DFT results

Crystal & Space group & Case & Method & Volume strain εV [%] \\
\hline
NaLi₂CuTiSe₄ & P4̄2m & P = 1 GPa & PBE & -3.488 \\
paraelectric SrBi₂Ta₂O₉ & I4/mmm & P = 6 GPa & r2SCAN & -4.197 \\